crystal & symmetry & functional & result \\
\hline
Au5Si3 & Pnc2 & DFT-PBEsol & density 12.50 g/cc; E_compound − E_competing phases 22 meV/atom; DOS(E_F) 0.29 per eV per atom \\
Be5CN2 & P63mc & DFT-HSE06 & ΔE_f -0.75 eV per atom \\